Calculated properties

Within PBEsol ΔSCF on r2SCAN+rVV10 geometries, an N atom (in C16H36MgN4; bonded to 2 C and Mg; one of 2 alike) of reacted bis(N,N'-diisopropylacetamidinato)magnesium (turned into C16H36MgN4 (with H2 from the slab, on O)) on α-cristobalite SiO₂(101) with 4.9 Q³ silanols/nm² (coverage 0.61 × 10¹⁴ cm⁻²) (remark: not checked against measurements; other products may be lower) is found to have a core-level N 1s binding-energy shift (relative to N bonded to 2 C and Mg in gaseous Mg(iPr-amd)2) of 1.44 eV. An N atom (in C4H12N2Ti; bonded to 2 C and Ti, and to Ru of the surface) of the adsorbed product of the step Ti(NMe2)3* → Ti(NMe2)2* + NMe2* (earlier: Ti(NMe2)4 dissociates at its bond to NMe2) on uncovered (0001) face of ruthenium (coverage 0.99 × 10¹⁴ cm⁻²) was studied in PBEsol ΔSCF on r2SCAN+rVV10 geometries (remark: not checked against measurements; the product may have lower forms), where its N 1s binding energy shift with respect to N bound to 2 C and one Ti in gas-phase TDMAT (work function of the adsorbate-free surface added) equals 0.69 eV. Within HSE06 ΔSCF on r2SCAN+rVV10 geometries, an N atom (in C2H6N; bonded to 2 C, and to Si of the surface) of the adsorbed product of the step SiMe3(NMe2) → SiMe3* + NMe2* on adsorbate-free β-Si₃N₄(0001) (coverage 0.67 × 10¹⁴ cm⁻²) (remark: not checked against measurements; the surface is metastable, as it has a lower form; the product may have lower forms) is found to have an EB(N 1s) − EB(N 1s of N bonded to 2 C and one Si in SiMe3(NMe2) gas) of 0.01 eV. Within r2SCAN ΔSCF on r2SCAN+rVV10 geometries, an N atom (in C6H17HfN2O; bonded to 2 C and Hf, and to Hf of the surface) of the adsorbed product of the step O-Hf(NEtMe)3* + H2O → O-Hf(NEtMe)2(OH)* + HNEtMe (earlier: Hf(NEtMe)4 binds at O-H and loses NEtMe as HNEtMe) on (1̄11)-oriented monoclinic HfO₂ after surface hydroxylation (2.3 × 10¹⁴ terminal and 2.3 × 10¹⁴ bridging OH groups/cm²) (coverage 0.76 × 10¹⁴ cm⁻²) (remark: not checked against measurements; the product may have lower forms) is found to have a change in N 1s binding energy from its value for N bonded to 2 C and one Hf in tetrakis(ethylmethylamido)hafnium(IV) vapour of 0.27 eV, an initial-state N 1s CLS (ref. N bound to 2 C and Hf in TEMAH gas) of 1.20 eV and a N 1s final-state shift vs. N bonded to 2 C and Hf in TEMAHf vapor of -0.93 eV. Sb on N's site in wurtzite GaN in P63mc (charge 0, atom: N with 4 Ga at 1.96 to 1.97 Å, 5.1 Å from the defect) was studied in r2SCAN ΔSCF (remark: such values missed their lab check), where its change in nitrogen 1s binding energy from its perfect-crystal value equals 0.05 eV, its initial-state contribution to the N 1s core-level shift relative to the perfect crystal equals 0.12 eV and its final-state term of the N 1s CLS (referenced to the defect-free bulk) equals -0.07 eV.